Computed values

compound; system; theory; remark; defect formation energy difference ΔE_f (segregated minus in bulk Si, negative if bound) [eV]
diffusion of the pair of substitutional Ge and a vacancy on Si sites along the Σ7 (321)[-111] symmetric tilt grain boundary in diamond-cubic Si; q = 0; r2SCAN meta-GGA; not checked against measurements; -3.05